With r²SCAN+rVV10 shifted to the HSE06 gap, we obtain for C10H14AgNO6S [P2_1] an optical absorption edge at 1 μm⁻¹ (direct transitions only) of 3.17 eV, a calculated absorption onset relative to the band gap of 0.00 eV, an optical absorption edge at 10 μm⁻¹ (direct transitions only) of 3.33 eV, a linear absorption coefficient (direct transitions, 589 nm) of 0.00 per μm and an ideal solar cell efficiency for a 0.5 μm thick absorber with direct absorption only of 2.8 %.

Calculations on Br6Li2PbSr [R3] with r²SCAN+rVV10 shifted to the HSE06 gap yield an optical absorption edge at 1 μm⁻¹ (direct transitions only) of 4.53 eV, a calculated absorption onset relative to the band gap of 0.16 eV, an optical absorption edge at 10 μm⁻¹ (direct transitions only) of 4.87 eV, a linear absorption coefficient (direct transitions, 589 nm) of 0.00 per μm and an ideal solar cell efficiency for a 0.5 μm thick absorber with direct absorption only of 0.0 %.

Calculations on CsNiIrF6 [Imma] with r²SCAN+U shifted to the HSE06 gap yield an optical absorption edge at 1 μm⁻¹ (direct transitions only) of 3.99 eV, a calculated absorption onset relative to the band gap of 0.21 eV, an optical absorption edge at 10 μm⁻¹ (direct transitions only) of 4.49 eV, a linear absorption coefficient (direct transitions, 589 nm) of 0.00 per μm and an ideal solar cell efficiency for a 0.5 μm thick absorber with direct absorption only of 0.0 %.

With r²SCAN+U+rVV10 shifted to the HSE06 gap, we obtain for I4LiMnTl [I-4] an optical absorption edge at 1 μm⁻¹ (direct transitions only) of 4.00 eV, a calculated absorption onset relative to the band gap of 0.18 eV, an optical absorption edge at 10 μm⁻¹ (direct transitions only) of 4.39 eV, a linear absorption coefficient (direct transitions, 589 nm) of 0.00 per μm and an ideal solar cell efficiency for a 0.5 μm thick absorber with direct absorption only of 0.1 %.

With r²SCAN shifted to the HSE06 gap, we obtain for Ga2O12Se4Sr [P-1] an optical absorption edge at 1 μm⁻¹ (direct transitions only) of 5.74 eV, a calculated absorption onset relative to the band gap of 0.05 eV, an optical absorption edge at 10 μm⁻¹ (direct transitions only) of 5.90 eV, a linear absorption coefficient (direct transitions, 589 nm) of 0.00 per μm and an ideal solar cell efficiency for a 0.5 μm thick absorber with direct absorption only of 0.0 %.

Calculations on BaCl6LiV [P312] with r²SCAN+U+rVV10 shifted to the HSE06 gap yield an optical absorption edge at 1 μm⁻¹ (direct transitions only) of 3.15 eV, a calculated absorption onset relative to the band gap of 0.27 eV, an optical absorption edge at 10 μm⁻¹ (direct transitions only) of 4.56 eV, a linear absorption coefficient (direct transitions, 589 nm) of 0.00 per μm and an ideal solar cell efficiency for a 0.5 μm thick absorber with direct absorption only of 1.5 %.

With r²SCAN shifted to the HSE06 gap, we obtain for AsInO4 [I4_1/amd] an optical absorption edge at 1 μm⁻¹ (direct transitions only) of 4.53 eV, a calculated absorption onset relative to the band gap of 0.67 eV, an optical absorption edge at 10 μm⁻¹ (direct transitions only) of 5.10 eV, a linear absorption coefficient (direct transitions, 589 nm) of 0.00 per μm and an ideal solar cell efficiency for a 0.5 μm thick absorber with direct absorption only of 0.0 %.

Calculations on Li2CrVO4 [C2/m] with r²SCAN+U shifted to the HSE06 gap yield an optical absorption edge at 1 μm⁻¹ (direct transitions only) of 3.09 eV, a calculated absorption onset relative to the band gap of 0.52 eV, an optical absorption edge at 10 μm⁻¹ (direct transitions only) of 3.09 eV, a linear absorption coefficient (direct transitions, 589 nm) of 0.00 per μm and an ideal solar cell efficiency for a 0.5 μm thick absorber with direct absorption only of 2.7 %.

With r²SCAN shifted to the HSE06 gap, we obtain for AgO8W2Y [P1] an optical absorption edge at 1 μm⁻¹ (direct transitions only) of 3.68 eV, a calculated absorption onset relative to the band gap of 0.19 eV, an optical absorption edge at 10 μm⁻¹ (direct transitions only) of 4.22 eV, a linear absorption coefficient (direct transitions, 589 nm) of 0.00 per μm and an ideal solar cell efficiency for a 0.5 μm thick absorber with direct absorption only of 0.6 %.

Calculations on K3LiMo2O8 [P-3m1] with r²SCAN shifted to the HSE06 gap yield an optical absorption edge at 1 μm⁻¹ (direct transitions only) of 6.01 eV, a calculated absorption onset relative to the band gap of 0.06 eV, an optical absorption edge at 10 μm⁻¹ (direct transitions only) of 6.11 eV, a linear absorption coefficient (direct transitions, 589 nm) of 0.00 per μm and an ideal solar cell efficiency for a 0.5 μm thick absorber with direct absorption only of 0.0 %.

Calculations on LaNpO6Sc [P-31c] with r²SCAN shifted to the HSE06 gap yield an optical absorption edge at 1 μm⁻¹ (direct transitions only) of 3.96 eV, a calculated absorption onset relative to the band gap of 0.10 eV, an optical absorption edge at 10 μm⁻¹ (direct transitions only) of 4.91 eV, a linear absorption coefficient (direct transitions, 589 nm) of 0.00 per μm and an ideal solar cell efficiency for a 0.5 μm thick absorber with direct absorption only of 0.0 %.

Calculations on AlRb3Se3 [C2/m] with r²SCAN+rVV10 shifted to the HSE06 gap yield an optical absorption edge at 1 μm⁻¹ (direct transitions only) of 3.68 eV, a calculated absorption onset relative to the band gap of 0.42 eV, an optical absorption edge at 10 μm⁻¹ (direct transitions only) of 4.25 eV, a linear absorption coefficient (direct transitions, 589 nm) of 0.00 per μm and an ideal solar cell efficiency for a 0.5 μm thick absorber with direct absorption only of 0.6 %.

Calculations on CaF4Mn [C2/c] with r²SCAN+U shifted to the HSE06 gap yield an optical absorption edge at 1 μm⁻¹ (direct transitions only) of 6.82 eV, a calculated absorption onset relative to the band gap of 1.45 eV, an optical absorption edge at 10 μm⁻¹ (direct transitions only) of 9.04 eV, a linear absorption coefficient (direct transitions, 589 nm) of 0.00 per μm and an ideal solar cell efficiency for a 0.5 μm thick absorber with direct absorption only of 0.0 %.

With r²SCAN+rVV10 shifted to the HSE06 gap, we obtain for Br2ClCs6H3 [C2/m] an optical absorption edge at 1 μm⁻¹ (direct transitions only) of 4.30 eV, a calculated absorption onset relative to the band gap of 0.20 eV, an optical absorption edge at 10 μm⁻¹ (direct transitions only) of 4.64 eV, a linear absorption coefficient (direct transitions, 589 nm) of 0.00 per μm and an ideal solar cell efficiency for a 0.5 μm thick absorber with direct absorption only of 0.0 %.

Calculations on C3H5Cl3MnN2 [C2/c] with r²SCAN+rVV10 shifted to the HSE06 gap yield an optical absorption edge at 1 μm⁻¹ (direct transitions only) of 4.84 eV, a calculated absorption onset relative to the band gap of 0.37 eV, an optical absorption edge at 10 μm⁻¹ (direct transitions only) of 6.46 eV, a linear absorption coefficient (direct transitions, 589 nm) of 0.00 per μm and an ideal solar cell efficiency for a 0.5 μm thick absorber with direct absorption only of 0.0 %.

Calculations on CsF6TeTl [P3] with r²SCAN shifted to the HSE06 gap yield an optical absorption edge at 1 μm⁻¹ (direct transitions only) of 5.78 eV, a calculated absorption onset relative to the band gap of 0.33 eV, an optical absorption edge at 10 μm⁻¹ (direct transitions only) of 5.90 eV, a linear absorption coefficient (direct transitions, 589 nm) of 0.00 per μm and an ideal solar cell efficiency for a 0.5 μm thick absorber with direct absorption only of 0.0 %.